V6RhGa [Pm-3] by DFT-r2SCAN → lowest intraband plasma frequency over all polarization directions 2.93 eV, highest Drude plasma frequency along any direction 2.93 eV, root-mean-square Fermi speed ⟨v_F²⟩^(1/2) 2.11 10⁵ m/s, resistivity × mean free path (ρλ) 13.6 10⁻¹⁶ Ω m², resistivity times electron mean free path along the axis where the product is smallest 13.6 10⁻¹⁶ Ω m², worst-axis ρλ product 13.6 10⁻¹⁶ Ω m²